an O vacancy near the interface of amorphous Al2O3 on monolayer MoS2, 3.8 Å into the amorphous Al2O3 from interface 2, at a site bonded to 3 Al
functional: HSE06+D3(BJ)
remark: one site in one model; a nearby site is lower; a lower state of another sort isn't counted; not converged with the cell's size; a lower structure may be missing; this method missed its lab check
E(+2/+1) − E_v, 1L-MoS2: 2.08 eV
(+2/+1) transition level below the conduction band minimum of monolayer MoS2: 0.04 eV
thermodynamic transition level ε(+2/+1) relative to the valence band maximum of amorphous Al2O3: 3.03 eV
CTL (+2/+1) depth below the a-Al2O3 CBM: 2.40 eV